* LiBiS₂ (R3̄m, #166), (101̄4) face, atoms: as cut: band alignment in G0W0 (on r2SCAN's bands) E_vac − E_VBM at the G0W0 level 5.63 eV, G0W0 electron affinity 3.46 eV
* InGa₂As₃ (Cc, #9), (010) face: band alignment in G0W0 (on r2SCAN's bands) E_vac − E_VBM at the G0W0 level 5.66 eV, E_vac − E_CBM (G0W0, most stable face) 4.64 eV
* SrGaAsO (Cmcm, #63), (100) face: band alignment in G0W0 (on r2SCAN's bands) (remark: the crystal distorts in a learned potential) E_vac − E_VBM at the G0W0 level 4.36 eV, G0W0 electron affinity 2.84 eV
* Bi2GeO5 (Cmc21), (310) surface: band alignment in G0W0 (on r2SCAN's bands) E_vac − E_VBM at the G0W0 level 7.75 eV, E_vac − E_CBM (G0W0, most stable face) 3.61 eV